DFT results

BaCa2Ir in Cmcm was studied in r2SCAN+rVV10, where its plasma frequency equals 2.71 eV, its r.m.s. Fermi speed equals 3.95 ×10⁵ m/s, its interconnect figure of merit ρλ equals 27.3 ×10⁻¹⁶ Ω m², its minimum plasma energy ħω_p equals 2.52 eV, its ħω_p (max) equals 2.82 eV and its resistivity–mean free path product along the best axis equals 25.5 ×10⁻¹⁶ Ω m².
Within r²SCAN, MgCu2In2 in Pmmn is found to have a plasma frequency of 7.00 eV, a r.m.s. Fermi speed of 11.9 ×10⁵ m/s, an interconnect figure of merit ρλ of 12.3 ×10⁻¹⁶ Ω m², a minimum plasma energy ħω_p of 5.60 eV, a ħω_p (max) of 7.90 eV and a resistivity–mean free path product along the best axis of 9.74 ×10⁻¹⁶ Ω m².
monoclinic Ga5In2 in C2/m, monoclinic was studied in r²SCAN, where its plasma frequency equals 7.32 eV, its r.m.s. Fermi speed equals 11.0 ×10⁵ m/s, its interconnect figure of merit ρλ equals 10.6 ×10⁻¹⁶ Ω m², its minimum plasma energy ħω_p equals 6.35 eV, its ħω_p (max) equals 8.07 eV and its resistivity–mean free path product along the best axis equals 8.92 ×10⁻¹⁶ Ω m².
Within r2SCAN+rVV10, orthorhombic tantalum triselenide (TaSe3) in Pmmn, orthorhombic is found to have a plasma frequency of 3.37 eV, a r.m.s. Fermi speed of 5.25 ×10⁵ m/s, an interconnect figure of merit ρλ of 24.4 ×10⁻¹⁶ Ω m², a minimum plasma energy ħω_p of 0.82 eV, a ħω_p (max) of 4.43 eV and a resistivity–mean free path product along the best axis of 14.4 ×10⁻¹⁶ Ω m².